DFT-r2SCAN gives IrNa3B in P4/nmm, #129 a bulk modulus B_0 of 21 GPa.

DFT-r2SCAN gives Pt2SnBi in P-6m2 a bulk modulus B_0 of 128 GPa.

r2SCAN+rVV10 predicts that GeSb2Te4 in R3m, #160 has a bulk modulus B_0 of 33 GPa.

DFT-r2SCAN gives NiMgLi3O2F3 in P4/nmm, #129 a bulk modulus B_0 of 115 GPa.

r2SCAN+U predicts that TcCuO4 in P3_121, #152 has a bulk modulus B_0 of 8 GPa.

r2SCAN+rVV10 gives Ir2RuNi2 in C2/m, #12 a bulk modulus B_0 of 321 GPa.

DFT-PBEsol predicts that AlRh4Sc3 in P4/mmm, #123 has a bulk modulus B_0 of 167 GPa.

r2SCAN+rVV10 predicts that Pd5SnTe2 in I4/mmm has a bulk modulus B_0 of 55 GPa.